Calculations on a (100)-oriented surface of tetragonal ZrBi (P4/nmm) (11.9 Å thick layer) with r²SCAN yield an E_vac − EF of 4.0 eV.

Calculations on a (010)-oriented surface of monoclinic YSc2Hf3N6 (C2/m) (4.8 Å thick layer) with r2SCAN+D3(BJ)+SOC yield an E_vac − EF of 2.9 eV.

Calculations on a (100)-oriented surface of monoclinic CsAgBiCl6 (C2) (3.6 Å thick layer) with HSE (remark: doubtful: the cells may differ in a second way, such as a distortion that only some of them made, so their differences needn't come from the stated change) yield an E_vac − EF of 6.3 eV.

With mBEEF, we obtain for the (001) surface of CaNbO3 (Pnma) (5.5 Å film) an E_vac − EF of 2.6 eV.

With HISS, we obtain for a (10-10)-oriented surface of hexagonal BaRh2In (P63/mmc) (8.0 Å thick layer) an E_vac − EF of 2.8 eV.

With HSE, we obtain for a (110)-oriented surface of monoclinic Sc6N5 (C2/m) (13.6 Å thick layer) an E_vac − EF of 3.2 eV.

With r²SCAN, we obtain for a thin (001)-oriented layer of Sc2GaSn3 (thickness ≈ 8 Å, indices referred to the ordered cell, Ge substituted for the outermost Sn) an E_vac − EF of 4.2 eV.

With GGA-PBEsol, we obtain for a (100)-oriented surface of orthorhombic V5Au (Cmmm) (6.5 Å thick layer) an E_vac − EF of 4.9 eV.

With r²SCAN, we obtain for a (101)-oriented surface of tetragonal Ta4MnSi (P4/mcc) (5.8 Å thick layer) an E_vac − EF of 4.3 eV.

With HSE, we obtain for Nb-site W (13-fold site) in a sheet of Nb2Se (substituted fraction x = 1/16) (remark: doubtful) an E_vac − EF of 4.0 eV.

With HISS, we obtain for a two-dimensional structure of Hf2NbTe6 an E_vac − EF of 4.8 eV.

Calculations on a (010)-oriented surface of orthorhombic In5P2Sb3 (Immm) (11.5 Å thick layer) with r²SCAN yield an E_vac − EF of 4.4 eV.